Computed values

crystal  symmetry  case  functional  remark  top zone-centre optical mode [cm-1]
orthorhombic O6PPb2Ta  #38  -  MACE-MPA-0 (machine-learned potential)  without LO-TO splitting  867
beta-cobalt monoaluminide  -  at 15 GPa  DFT-LDA  without LO-TO splitting  387
LiNaO  P4/nmm  -2.4% biaxial strain in the (001) plane  GGA-PBEsol  without LO-TO splitting  606
tetragonal CdHgS2  #115  ε_[110] = +1%, uniaxial  Stillinger-Weber (force field)  without LO-TO splitting  367